{"formula": "triclinic H1 O4 Rb1 Se1", "sg": "P1", "xc": "r2SCAN meta-GGA", "C11 [GPa]": 44.3, "C12 [GPa]": 7.5, "C13 [GPa]": 15.6, "C22 [GPa]": 34.7, "C23 [GPa]": 9.2, "C33 [GPa]": 37.4}
{"formula": "rhombohedral Se8 Ti1 Zr3", "sg": "R-3m", "xc": "r²SCAN+rVV10", "formation energy per atom [eV/atom]": -1.48}
{"formula": "SnSiO3", "sg": "P2/c", "xc": "r2SCAN meta-GGA", "formation energy per atom [eV/atom]": -2.34}
{"formula": "triclinic C6H9Br2IN2", "sg": "P-1", "xc": "r²SCAN + spin-orbit coupling", "VB spin splitting [meV]": 0.00, "spin-splitting coefficient α_VB [eV Å]": 0.00, "CB spin splitting [meV]": 0.00, "conduction-band spin-splitting constant α [eV Å]": 0.00}